| compound | case | functional | remark | result |
|---|---|---|---|---|
| OH-terminated α-cristobalite SiO2(101), 4.9 single SiOH/nm² | reaction O-Ta(NMe2)4* + H → O-Ta(NMe2)3(NMeCH2)* + H2 (hydrogen abstraction by a radical; following O-H* + Ta(NMe2)5 → O-Ta(NMe2)4* + HNMe2; the grafted Ta is bonded to one O of the surface), 1.63 nm² surface cell | RPBE//r2SCAN+rVV10 | not checked against measurements | transition-state energy relative to the adsorbed state -0.03 eV; saddle-point energy relative to the separated reactants 0.02 eV; reverse activation energy from the adsorbed products 0.95 eV; overall barrier height, largest energy difference between any state and a later, higher one, counting desorption 0.05 eV |
| CH3/Si(111) at 1 ML coverage (one CH3 on every topmost Si) | etch step (*Si)3Si(CH3) + H2O(g) → (*Si)2Si(CH3)(OH) + *SiH (H2O breaking the Si-Si back bond), 1.15 nm² surface cell | HSE06-D3(BJ)//r2SCAN+rVV10 | r2SCAN+rVV10 missed its lab check on barriers | intrinsic activation barrier (referenced to the adsorbed reactants) 2.85 eV; relative TS energy (separated reactants = 0) 2.74 eV; reverse barrier 1.83 eV; overall energy barrier (largest rise from any state to a later one) 2.85 eV |